Computed values

We ran r²SCAN on Zr2ZnIn3 [Cmmm] and found that its states at the Fermi level is 0.41 per eV per atom. We ran r²SCAN on CaRhAg [Imma] and found that its states at the Fermi level is 0.73 per eV per atom.